| Compound | Symmetry | Case | Theory | κL along a in a single 100 nm grain [W/mK] | Single-grain lattice thermal conductivity κl (b axis, 100 nm grain) [W/mK] | κL along c in a single 100 nm grain [W/mK] |
|---|---|---|---|---|---|---|
| monoclinic TaLa2KO6 | C2/m | T/K = 600 | r2SCAN | 1.9 | 2.1 | 1.5 |
| 2-MnP4 | P-1 | at 600 K | r2SCAN | 18 | 16 | 16 |
| monoclinic SnCdSbP | Cc | T/K = 600 | r2SCAN+rVV10 | 1.5 | 1.5 | 1.4 |
| tetragonal Sn3O4 | P4_2/mbc | T/K = 300 | r2SCAN | 2.8 | 2.8 | 5.9 |